amorphous HfO2 with 6.7 OH per nm², reaction OH* + Hhfac → hfac* + H2O (Hhfac = hexafluoroacetylacetone (enol)), 1.19 nm² cell, gas at 10 Pa by transition-state theory on r²SCAN+rVV10 (remark: this method missed its lab check on sticking probabilities; one patch of a glass that a learned potential made; other bonds change too; with estimated vibrations) => base-10 logarithm of the per-site net rate in s⁻¹ at 150 °C, assuming no competing reactions 4.2, base-10 logarithm of the per-site net rate in s⁻¹ at 250 °C, assuming no competing reactions 4.2, base-10 logarithm of the per-site net rate in s⁻¹ at 350 °C, assuming no competing reactions 3.0, base-10 logarithm of the per-site net rate in s⁻¹ at 450 °C, assuming no competing reactions 2.5
bare Ru(0001), reaction MoOF4 → MoOF3* + F*, 1.01 nm² cell, gas at 10 Pa by transition-state theory on rev-vdW-DF2//r²SCAN+rVV10 (remark: this method missed its lab check on sticking probabilities; a higher saddle may lie on the way; the adsorbed molecule has a nearly broken bond; the product can fall back, so it assumes a further step that takes 1 s) => base-10 logarithm of the per-site net rate in s⁻¹ at 150 °C, assuming no competing reactions 2.7, base-10 logarithm of the per-site net rate in s⁻¹ at 250 °C, assuming no competing reactions 2.3, base-10 logarithm of the per-site net rate in s⁻¹ at 350 °C, assuming no competing reactions 1.9, base-10 logarithm of the per-site net rate in s⁻¹ at 450 °C, assuming no competing reactions 0.6
H/Si(110) (1 H on each first-layer Si), reaction Si-H* + SiHCl3 → Si-Cl* + SiH2Cl2, surface cell area 1.25 nm², p = 10 Pa by transition-state theory on optB88-vdW//r²SCAN+rVV10 (remark: r2SCAN+rVV10 missed its lab check on sticking probabilities) => base-10 logarithm of the per-site net rate in s⁻¹ at 150 °C, assuming no competing reactions -17.8, base-10 logarithm of the per-site net rate in s⁻¹ at 250 °C, assuming no competing reactions -14.4, base-10 logarithm of the per-site net rate in s⁻¹ at 350 °C, assuming no competing reactions -12.1, base-10 logarithm of the per-site net rate in s⁻¹ at 450 °C, assuming no competing reactions -10.4
methylated a-SiO₂ (SiOCH model) with 2.8 Si-CH₃ and 1.4 OH per nm², reaction WF6 → WF5* + F* (opening one of the surface's Si-O bonds), surface cell area 1.45 nm², p = 10 Pa by transition-state theory on optB88-vdW//r²SCAN+rVV10 (remark: r2SCAN+rVV10 missed its lab check on sticking probabilities; one patch of a glass that a learned potential made; the product can fall back, so it assumes a further step that takes 1 s; the slab may have a lower form; with estimated vibrations) => base-10 logarithm of the per-site net rate in s⁻¹ at 150 °C, assuming no competing reactions -14.7, base-10 logarithm of the per-site net rate in s⁻¹ at 250 °C, assuming no competing reactions -14.5, base-10 logarithm of the per-site net rate in s⁻¹ at 350 °C, assuming no competing reactions -14.4, base-10 logarithm of the per-site net rate in s⁻¹ at 450 °C, assuming no competing reactions -14.3
β-Si3N4(0001) with 6.0 OH and 6.0 NH per nm², reaction Ru(tmm)(CO)3 → Ru(tmm)(CO)2* + CO (Ru(tmm)(CO)3 = tricarbonyl(trimethylenemethane)ruthenium) at a full inhibitor layer of (dimethylamino)trimethylsilane (bound by SiMe3(NMe2) + H* → SiC3H9* + C2H7N; 2.0 per nm²), less one molecule per cell,, 1.50 nm² cell, gas at 10 Pa by transition-state theory on ωB97M-V//r²SCAN+rVV10 (remark: not checked against measurements; an unconfirmed saddle; the slab has a lower form; with estimated vibrations) => base-10 logarithm of the per-site net rate in s⁻¹ at 150 °C, assuming no competing reactions -11.0, base-10 logarithm of the per-site net rate in s⁻¹ at 250 °C, assuming no competing reactions -9.0, base-10 logarithm of the per-site net rate in s⁻¹ at 350 °C, assuming no competing reactions -7.5
clean Cu(111) surface, reaction Ru(EtCp)2 → C14H17Ru* + H* (by C-H scission; Ru(EtCp)2 = bis(ethylcyclopentadienyl)ruthenium) at a full inhibitor layer of pivalic acid (bound by tBuCOOH → C5H9O2* + ½ H2; 3.4 per nm²), surface cell area 1.48 nm², p = 10 Pa by transition-state theory on r²SCAN+rVV10 (remark: not checked against measurements; an unconfirmed saddle; assumes that the H is carried off; the inhibitors move aside, over an unknown barrier; with estimated vibrations) => base-10 logarithm of the per-site net rate in s⁻¹ at 150 °C, assuming no competing reactions -16.7, base-10 logarithm of the per-site net rate in s⁻¹ at 250 °C, assuming no competing reactions -13.7, base-10 logarithm of the per-site net rate in s⁻¹ at 350 °C, assuming no competing reactions -11.5
bare Mo(110), reaction MoO2Cl2 → MoO2Cl* + Cl* at a full inhibitor layer of chlorotrimethylsilane (bound by SiMe3Cl → SiC3H9* + Cl*; 2.0 per nm²), less one molecule per cell,, 1.54 nm² cell, gas at 10 Pa by transition-state theory on rev-vdW-DF2//r²SCAN+rVV10 (remark: not checked against measurements; an upper limit; with estimated vibrations) => base-10 logarithm of the per-site net rate in s⁻¹ at 250 °C, assuming no competing reactions 4.2, base-10 logarithm of the per-site net rate in s⁻¹ at 400 °C, assuming no competing reactions 4.2, base-10 logarithm of the per-site net rate in s⁻¹ at 550 °C, assuming no competing reactions 4.1
amorphous Al2O3 with 7.2 OH per nm², reaction Mo(cht)(CO)3 → Mo(cht)(CO)2* + CO (Mo(cht)(CO)3 = tricarbonyl(cycloheptatriene)molybdenum) at a full inhibitor layer of bis(dimethylamino)dimethylsilane (bound by SiMe2(NMe2)2 + H* → SiC4H12N* + C2H7N; 1.8 per nm²), 1.11 nm² cell, gas at 10 Pa by transition-state theory on ωB97M-V//r²SCAN+rVV10 (remark: not checked against measurements; from a constrained structure, not a true saddle; one patch of a glass that a learned potential made; the constraint may raise the top; the slab has a lower form; with estimated vibrations) => base-10 logarithm of the per-site net rate in s⁻¹ at 150 °C, assuming no competing reactions -19.1, base-10 logarithm of the per-site net rate in s⁻¹ at 250 °C, assuming no competing reactions -15.9, base-10 logarithm of the per-site net rate in s⁻¹ at 350 °C, assuming no competing reactions -13.7